First-principles data

transition-state theory on HSE06-D3(BJ)//r2SCAN+rVV10 predicts that the reaction H* + H* → H2(g) (recombinative desorption) at two top atoms that face each other across a trough (In-H and As-H) on otherwise uncovered (110) surface of InAs (1.57 nm² supercell) (remark: r2SCAN+rVV10 missed its lab check on barriers) has a log10 of the rate coefficient for crossing the barrier, in s⁻¹, at 400 °C of 8.1, a log10 of the rate coefficient for crossing the barrier, in s⁻¹, at 550 °C of 8.9 and a log10 of the rate coefficient for crossing the barrier, in s⁻¹, at 700 °C of 9.5. LAK on r2SCAN geometries predicts that an O atom (bonded to 1 In and 2 Ga at 1.80 to 2.18 Å) in a-InGaO (In:Ga = 1:5) (no defects, quench #3) (remark: such values missed their lab check; a learned potential made the glass) has an oxygen-17 quadrupolar coupling C_Q of 4.10 MHz. HSE06 gives F_{As} in cubic GaAs (net spin moment: 0 μB for charge +2, 1 μB for charge +1) (remark: one charge is never the lowest (negative U); from an extrapolated curve; such barriers missed their lab check, and real ones can be far lower) a classical barrier to hole trapping by the defect in charge state +1, from configuration-coordinate curves of 0.03 eV. PBE0-D3(BJ)/SMD//B3LYP-D4 predicts that the reaction of the OH⁻ anion with MoO2(OH)–OMoO2OH (model compound for MoO3) that cleaves the Mo–O linkage in water (explicit solvation by 3 extra waters, 1 molar etchant, hydrolytic mechanism) (remark: this method missed its lab check; the metal has fewer neighbors than in many solids, so may react far more easily than its film; the metal may hold too few waters; ωB97M-V's barriers on metals are below measured ones; forms with a further bridge, which can be much lower, were left out) has a Gibbs free energy barrier at 25 °C (largest rise from the reactants or any preceding minimum) of 16.6 kJ mol⁻¹ and a common logarithm of the transition-state theory (TST) rate per bond per second in 1 molar etchant at 25 °C of 9.9. PBEsol gives the CsCl-type IrAl(110) / 4 atomic planes of rock-salt TiN(001) / CsCl-type IrAl(110) junction (bottom/middle/top, surface cell ratio 7:10:7, ε_max = 0.6%, in-plane rotation of close-packed rows between adjacent crystals 9° (lower interface), 9° (upper interface)) (remark: the same calculation in r2SCAN missed its lab check; an idealized interface) a work of adhesion at the upper TiN/IrAl interface of 1.52 J/m^2. PBEsol on HSE06 geometries predicts that a F_{O}-v_{O} pair in zircon-type ZrSiO4 (charge -2, spin 1/2, about Cs symmetry, nucleus: Si with 2 O at 1.73 Å and 1 Zr at 2.52 Å, 2.52 Å from the atom with the most spin) has a net spin within the atom's Voronoi cell of 0.184 electrons. ωB97X-D3(BJ) gives gaseous RhH(Me-amd)I(CO)2 (Me-amd: N,N'-dimethylacetamidinate) a molecular dipole moment of 4.21 D. LAK on r2SCAN geometries gives an O atom (bonded to 2 In and 1 Ga at 1.90 to 2.16 Å) in a-In–Ga–Zn–O with cation ratio In:Ga:Zn = 3:2:1 (no defects, quench #4) (remark: such values missed their lab check; a learned potential made the glass) an oxygen-17 quadrupolar coupling C_Q of 3.62 MHz.